Al jump along the O-Si⁴⁺-O unit at site 2, with Si-O-Si bond angles of 123° and 135°, in model B of the SiO2/Si(001) interface | PET-MAD (a learned potential) | formation energy relative to the atom in crystalline Si 1.03 eV | energy change in the hop -0.0494 eV
(10-14) ruthenium grain boundary (form 2) containing an interstitial carbon impurity at position 2 | r²SCAN (on a learned potential's structure) | specific resistance 0.4739 fΩ m²